Simulation summary

half-Heusler ScNiSb
functional: mBJ
remark: doubtful: the gap is so narrow that the bands may be inverted
average electron effective mass: 0.86 mₑ

tantalum monocarbide [Fm$\bar{3}$m, No. 225], fixed PaC cell
functional: DFT-LDA
density of states N(E) averaged over approximately E$_{F}$ ± 0.2 eV: 0.498 states/eV per atom
average Fermi velocity: 6.800 10⁵ m/s